Calculated properties

We ran r2SCAN+rVV10 on YNi3Cu2 (P6/mmm, no. 191) ((0001) biaxial strain, ε∥ = +1.5%, ε⊥ = 0) and found that its density of states within about 0.2 eV of the Fermi level is 0.674 states/eV per atom, its energy relative to the unstrained cell is 6.464 meV/atom and its mean in-plane stress, positive in tension is 4.896 GPa.
In experiments on NbS2 (2H, P63/mmc) at ambient pressure, the band gap is 0 eV (a metal, no gap). We ran GFN1-xTB (tight binding) on NbS2 (R-3m, no. 166) (at 0.5 gigapascals) and found that its calculated band gap is 0.00 eV.
In the lab, unstrained Mg2SiO4 (forsterite, Pnma) shows a band gap of 8.8 eV. When Mg2SiO4 (Cmc21) (+2.4% biaxial strain in the (001) plane, other dimensions held) is calculated with hybrid DFT (HSE06), the calculated band gap is 6.17 eV.
When MnSnF6 (Fm-3m) is calculated with AM05 (remark: not the ground state), the lowest optical phonon at the zone centre (negative if imaginary) is -60.84 cm⁻¹.